Simulation summary

[GGA-PBEsol] MgGaInO4 (space group R3m), substitutional cadmium on the indium site, 1-in-4 replacement: net spin magnetization integrated over the cell = 1 μ_B, maximum local spin moment = 0.150 μ_B
[WC] Nb2SrBa3O9 (space group P-3m1), substitutional lanthanum on the barium site (12-fold site), 1-in-6 replacement (remark: doubtful): net spin magnetization integrated over the cell = 0.500 μ_B, maximum local spin moment = 0.074 μ_B